Simulation summary

When a Ga atom (bonded to 4 O; 3.77 Å from the defect) at an O vacancy (charge 0; the missing O was bonded to 3 Ga; nearest metals Ga at 1.4 Å, Ga at 1.6 Å, Ga at 2.8 Å, Ga at 3.2 Å and Ga at 3.4 Å) in In-Ga-O in the amorphous phase (In:Ga at. ratio 1:5) is calculated with HSE06 on r²SCAN geometries (remark: such values missed their lab check; a learned potential made the glass), the quadrupole coupling C_Q of ⁷¹Ga is 13.6 MHz.
We ran r²SCAN+rVV10 on a free-standing (111) film of 6 cation layers cut from polar orthorhombic (Pca21) Hf0.5Zr0.5O2 (polar axis c, Hf and Zr in alternate planes, 1×2 cell, with 2 × (OH⁻ added on the positive face and H⁺ added on the negative face), doped with 2 Y for Hf and 1 O vacancy per 91 Å² cell, dopants in the outermost cation layer at the polarization's positive face) (remark: not checked against measurements; includes a lasting rearrangement of the host) and found that its mean effective coordination number of Y is 5.95, its mean bond length of Y is 2.309 Å, its mean Bader charge of Y is 2.27 e, its shortest distance from Y to Y is 7.26 Å, its shortest distance from Y to O vacancy is 3.48 Å and its mean change in the bond vectors far from the dopants is 0.00 Å.
We ran optB88-vdW//rev-vdW-DF2 on the reaction AlCl3* → AlCl2* + Cl* on Al-terminated θ-CuAl2(001) precovered with 3.8 (Cp) per nm² (simulation cell of 1.83 nm² in the surface plane) (remark: the same calculation in rev-vdW-DF2 missed its lab check on clean surfaces' barriers; the surface itself rearranges; the layer rearranges into a higher form than its reference, and a lower one may exist; the search may have missed a lower arrangement of the layer; any barrier to entering the layer is left out; only an estimate, as no saddle converged) and found that its energy of the transition state relative to the gas-phase reactant is 0.08 eV.
We ran hybrid DFT (HSE06) on interstitial zirconium diffusion in cassiterite (O₂Sn) (path: the lowest for long-range travel along one line, charge +4) (remark: not checked against measurements) and found that its lowest principal value of the saddle's elastic dipole less the ground state's orientation average (positive if it expands the crystal) is -7.9 eV, its middle principal value of the saddle's elastic dipole less the ground state's orientation average (positive if it expands the crystal) is 4.5 eV and its highest principal value of the saddle's elastic dipole less the ground state's orientation average (positive if it expands the crystal) is 4.5 eV.
We ran HSE06 ΔSCF on r²SCAN+rVV10 geometries on a C atom (in C3H7O; bonded to H, O and 2 C) of reacted iPrOH (split into C3H7O (on Si) and H (on N)) on bare β-Si₃N₄ (0001) surface (adsorption density 0.67 nm⁻²) (remark: not checked against measurements; the surface is metastable, as it has a lower form; other products may be lower) and found that its core-level C 1s binding-energy shift (relative to C bonded to H, O and 2 C in gaseous iPrOH) is -0.71 eV.
When a Ge dangling bond (backed by two Ge and one O) with added SH near the interface of Al2O3 on Ge(001) (0.8 Å into the Ge from interface 1, the upper (001) face of Ge against Al2O3) is calculated with HISS (remark: one site in one model; the site was built around H, so may be tight; a lower structure may be missing; not checked against measurements), the binding energy (positive if bound) relative to a free SH radical (charge 0 before and after) is 2.48 eV, the binding energy (positive if bound) relative to a free SH radical (Fermi level at the VBM of Ge) is 2.48 eV, the binding energy (positive if bound) relative to a free SH radical (Fermi level at mid-gap of Ge) is 2.32 eV and the binding energy (positive if bound) relative to a free SH radical (Fermi level at the CBM of Ge) is 1.85 eV.
We ran r²SCAN+rVV10 on the etch step *OH + *OH → *O + H2O(g) (H2O forming from OH and a neighbouring OH; once the site has reacted with 2 HF) on pristine RuO₂(110) surface (lateral cell area of 1.18 nm²) (remark: other bonds change too; r2SCAN+rVV10's magnetism here may be an artefact; the initial surface may have a lower form) and found that its zero-point correction to the reaction energy (to the separated products) is -0.17 eV.
When an intermediate in the gas-phase formation of Ru(CH₃)₃Cl and Al(CH₃)₂Cl from Ru(CH₃)₂Cl₂ and Al(CH₃)₃ via ligand exchange (triplet state, old and new bonds both present) is calculated with r²SCAN-D4//ωB97X-D3(BJ) (remark: not checked against measurements), the enthalpy at 298 K relative to the separated reactants is -91.1 kJ/mol.